Computed values

Calculations on substitutional scandium on the tin site in rutile SnO₂ (q = -1) with HSE06 (partly with r2SCAN force constants) + T-matrix (remark: not checked against measurements; the defect's scattering is probably a little low; a charged defect's resonance can depend on the cell's size) yield a lowest resonance frequency in phonon scattering from the phase shifts, including broad resonances of 4.3 THz. With HSE06 (partly with r2SCAN force constants) + T-matrix, we obtain for O on N's site in beta-Si3N4 (space group P63/m) (2c (on the threefold axis) N site, charge -1) (remark: not checked against measurements; the defect's scattering is probably a little low; a charged defect's resonance can depend on the cell's size; this method makes the pure crystal's conductivity far too high) a lowest resonance frequency in phonon scattering from the phase shifts, including broad resonances of 5.4 THz. Calculations on aluminum in an interstitial position in zinc blende InAs (space group F4̄3m) (q = +3) with PBEsol (partly with r2SCAN force constants) + T-matrix (remark: not checked against measurements; the defect's scattering is probably a little low; a charged defect's resonance can depend on the cell's size; the host's gap nearly or wholly closes in this functional) yield a lowest resonance frequency in phonon scattering from the phase shifts, including broad resonances of 2.2 THz. With r2SCAN + T-matrix, we obtain for substitutional sulfur on the germanium site in zinc blende Ge₀.₅Si₀.₅ (space group F4̄3m) (ordered cell, neutral defect) (remark: not checked against measurements; rough, as its electronic state depends on the k-points; the real, disordered material conducts heat much less well; rough, as a distortion around the defect is nearly unstable; sensitive to a small gap between the defect's levels) a lowest resonance frequency in phonon scattering from the phase shifts, including broad resonances of 1.4 THz. Calculations on substitutional iridium on the gallium site in alpha-GaN (q = +2) with HSE06 (partly with r2SCAN force constants) + T-matrix (remark: not checked against measurements; the defect's scattering is probably a little low; a charged defect's resonance can depend on the cell's size; from a small supercell, whose images affect the defect strongly) yield a lowest resonance frequency in phonon scattering from the phase shifts, including broad resonances of 2.5 THz. Calculations on substitutional bismuth on the aluminum site in wurtzite AlN (q = +2) with r2SCAN + T-matrix (remark: not checked against measurements; the defect's scattering is probably a little low; a charged defect's resonance can depend on the cell's size) yield a lowest resonance frequency in phonon scattering from the phase shifts, including broad resonances of 3.0 THz. With r2SCAN + T-matrix, we obtain for substitutional palladium on the silicon site in 4H-SiC (polytype 4H, h site of the Si sublattice, defect charge +2) (remark: not checked against measurements; the defect's scattering is probably a little low; a charged defect's resonance can depend on the cell's size) a lowest resonance frequency in phonon scattering from the phase shifts, including broad resonances of 4.2 THz. With r2SCAN + T-matrix, we obtain for Mg on In's site in wurtzite InN (space group P63mc) (charge -1) (remark: not checked against measurements; the defect's scattering is probably a little low; a charged defect's resonance can depend on the cell's size) a lowest resonance frequency in phonon scattering from the phase shifts, including broad resonances of 5.0 THz.